First-principles data

crystal, case, method, remark, ²⁷Al Fermi contact coupling A_iso [MHz], b(²⁷Al) = (A_∥ − A_iso)/2 [MHz]
2H-aluminium nitride, "defect pair of a Be atom occupying an Al lattice site and a Ca atom occupying an Al lattice site, charge -1, spin 1/2, about C1 symmetry, nucleus: Al with 4 N at 1.88 to 1.90 Å, 4.35 Å from the atom with the most spin", DD-PBE0 on HSE06 geometries, the isotropic part lacks core polarization, 10.8, 2.96
corundum (aluminium oxide), "defect pair of a C atom occupying an Al lattice site and a F atom occupying an O lattice site, charge +1, spin 1/2, about C1 symmetry, nucleus: Al with 6 O at 1.76 to 2.17 Å, 3.14 Å from the atom with the most spin", r²SCAN on HSE06 geometries, the isotropic part lacks core polarization, 14.2, 1.38